Calculated properties

At the r²SCAN level, P in an interstitial position (P_i) in beta-silicon nitride shows a shortest P–N bond length, q = +2 of 1.94 Å, a shortest P–N bond length, q = +1 of 1.89 Å, a shortest P–N bond length, q = 0 of 1.91 Å, a shortest P–N bond length, q = -1 of 2.00 Å and a shortest P–Si bond length, q = -3 of 2.27 Å.